Simulation summary

Within HSE06 on r²SCAN+rVV10 geometries, polar orthorhombic (Pca21) ZrO2 with Ca on 3.12% of the cation sites and Nb on 6.25% of the cation sites (stress-free, one quasi-random Zr29Nb2CaO64 cell, uniform polarization reversal with the polar and spacer layers swapping roles) (remark: not checked against measurements; the band's highest image may be no saddle; may be too low, as this method's own top may lie elsewhere; another path to the same state is lower) is found to have a ferroelectric switching energy barrier of 33.1 meV per formula unit.

Within ωB97M-V/SMD//B3LYP-D4, aqueous OH⁻ etching of the Si–O bond of Si(OH)3-OC2H5 (cluster model of deposited SiO2) (3 further explicit waters, etchant at 1 mol/L, associative path) (remark: this method missed its lab check) is found to have a gas-phase electronic term ΔE‡_gas of the Gibbs energy of activation at 25 °C of 45.4 kJ mol⁻¹, a continuum solvation term of the activation Gibbs energy ΔG‡ at 25 °C of 6.2 kJ mol⁻¹, a ZPE contribution to ΔG‡ at 25 °C of -5.4 kJ mol⁻¹, a thermal enthalpy contribution to the Gibbs free energy of activation at 25 °C of -1.8 kJ mol⁻¹ and a -TΔS term in the Gibbs free energy barrier at 25 °C of 3.9 kJ mol⁻¹.

gaseous SiHFClI (name: chlorofluoroiodosilane) was studied in binary-encounter-Bethe (BEB) theory on G0W0 levels//ωB97X-D3(BJ) (remark: not checked against measurements), where its electron-impact ionisation rate coefficient for Maxwellian electrons at kT = 2 eV equals 3.1e-16 m³/s, its electron-impact ionisation rate coefficient for Maxwellian electrons at kT = 3 eV equals 2.7e-15 m³/s, its electron-impact ionisation rate coefficient for Maxwellian electrons at kT = 5 eV equals 1.8e-14 m³/s and its electron-impact ionisation rate coefficient for Maxwellian electrons at kT = 10 eV equals 9.1e-14 m³/s.

the reaction Rh(hfac)(a) + O(a) → Rh(a) + CF3C(O)2CHC(CF3)O(a) on Rh(100) (hfac: hexafluoroacetylacetonate) was studied in harmonic transition-state theory on optB88-vdW//rev-vdW-DF2 (remark: the same calculation in rev-vdW-DF2 missed its lab check on barriers; the saddle is only one stage's, and another may be higher; the barrier may be too low, as DFT didn't follow the whole path; the barrier may be far too high, as the path may not begin at the reactant's lowest pose; DFT didn't follow the whole path), where its log10 of the backward rate constant in site⁻¹ s⁻¹ at 300 °C and unit coverages equals 5.8.